Computed values

DFT (r2SCAN) gives the neutral point defect Co_Ti in TiNbCo4 (F-43m) (24-atom cell) (remark: doubtful) a cell spin magnetic moment of 22.56 μ_B.
DFT (PBE) gives GaSc2AlB2N6 (Cm) an average volume per atom of 10.5 Å^3/atom.
DFT (PBE) gives the (010) facet of Na2SeO4 (Fddd) (7.8 Å film) a conduction band minimum below the vacuum level of 3.70 eV.
DFT (LDA) predicts that diamond cubic Si (Fd-3m) has a longitudinal wave velocity of the polycrystalline aggregate of 8.781 km s⁻¹, a transverse acoustic velocity vT in polycrystalline form of 5.234 km s⁻¹ and a Debye temperature from elastic constants of 640.2 K. When it is measured, the longitudinal speed of sound is 8430 m/s, the transverse speed of sound is 5.4 km/s and the Debye temperature is 647 K (calorimetric, low-temperature limit, T to 0 K).